When SiGe in P-3m1, #164 (ε_[0001] = -1.5%, uniaxial) is calculated with DFT (LDA), the hole mass (harmonic mean over directions) is 0.195 m_e, the energy relative to the unstrained cell is 2.666 meV/atom and the uniaxial stress, positive in tension is -2.819 GPa. We ran DFT-PBEsol on CdZrO3 in R3c and found that its hole mass (harmonic mean over directions) is 2.267 m_e. We ran DFT-PBEsol on defect chalcopyrite CdAl2S4 ((110)-plane biaxial strain: +1.2%) (remark: doubtful) and found that its hole mass (harmonic mean over directions) is 1.425 m_e. We ran DFT-r2SCAN on AlPO4 in I-4, #82 (-2.25% (001) biaxial strain, out-of-plane dimension fixed) (remark: doubtful) and found that its hole mass (harmonic mean over directions) is 6.290 m_e. When Ba3Ti2SnO9 in Cmmm, #65 is calculated with PBE+U (remark: doubtful), the hole mass (harmonic mean over directions) is 1.145 m_e. We ran DFT-PBEsol on CsBrF in I4/mmm, #139 ((001)-plane biaxial strain: +0.75%) (remark: doubtful) and found that its hole mass (harmonic mean over directions) is 2.830 m_e. We ran GFN1-xTB (tight binding) on HfSi3C4 in P3m1, #156 (under 6 GPa) (remark: doubtful) and found that its hole mass (harmonic mean over directions) is 2.492 m_e. When La4Y2O9 in C2/m, #12 ((001)-plane biaxial strain: +1%) is calculated with LAK (remark: doubtful), the hole mass (harmonic mean over directions) is 1.681 m_e. When Ge3SiO8 in C2/m, #12 is calculated with LAK, the hole mass (harmonic mean over directions) is 1.325 m_e. When elpasolite K2NaAlF6 is calculated with DFT-PBE (remark: doubtful), the hole mass (harmonic mean over directions) is 3.974 m_e. We ran DFT-PBEsol on CsPbCl2Br in P4/mmm (-3% uniaxial strain along [100], other dimensions held) and found that its hole mass (harmonic mean over directions) is 0.145 m_e, its energy relative to the unstrained cell is 7.107 meV/atom and its uniaxial stress, positive in tension is -2.076 GPa. We ran DFT-PBEsol on CaPbHf2O6 in Pmm2, #25 (remark: doubtful) and found that its hole mass (harmonic mean over directions) is 2.101 m_e.